DFT results

PBE predicts that a 2D sheet of WSnS₂Se₂ has a work function of 5.7 eV.
PBEsol predicts that ordered TaAs₀.₅P₀.₅ (100) (space group Imm2) (film thickness 6.7 Å) has a work function of 4.8 eV.
r2SCAN predicts that Al₂CuNi (010) (space group Cm) (film thickness 8.7 Å) has a work function of 4.4 eV.
LDA gives the (001) surface of C54 TiSi2 (space group Fddd) (4.2 Å film) a work function of 4.2 eV. Measurements on TiSi2 (Fddd) find a work function of 3.95 eV.
r2SCAN predicts that a (11-20)-cut slab of NbCrC₂ (~7 Å thick, indexed on the ordered crystal's axes) (remark: doubtful) has a work function of 3.8 eV.
PBE predicts that ordered Ta₀.₅Nb₀.₅P₂ (010) (space group Cm) (film thickness 4.9 Å) has a work function of 4.2 eV.
LDA gives ordered Ta₀.₅Nb₀.₅N (11-20) (space group P-6m2) (film thickness 8.9 Å) a work function of 3.9 eV.
PBE predicts that MoW₂ (10-10) (space group P-3m1) (film thickness 7.7 Å) has a work function of 3.9 eV.
PBEsol predicts that a (11-20)-cut slab of CuCo (approx. thickness 7 Å, Ru instead of the outermost Co) has a work function of 4.6 eV.
LDA gives TiTaO₄ (010) (space group Cmmm) (film thickness 3.4 Å) a work function of 5.6 eV.
PBE gives CoRuSi₂ (100) (space group P2₁) (film thickness 9.1 Å) a work function of 4.4 eV.
PBE gives Ti₅WC₆ (100) (space group C2/m) (film thickness 19.2 Å) a work function of 3.9 eV.
revPBE gives a (110)-cut slab of GaMn (~9 Å thick ({100} of the parent cubic lattice), outermost Ga replaced by Sn) a work function of 3.9 eV.
r2SCAN+D3(BJ)-ATM gives a 2D sheet of SnNbS₄ (space group P2/m) (3-layer stack) a work function of 5.8 eV.
PBE gives the (10-10) surface of AuCuSb2 (space group P-3m1) (11.1 Å film) a work function of 4.3 eV.
PBE predicts that the (001) surface of TaW2 (space group Fmmm) (20.4 Å film) has a work function of 4.8 eV.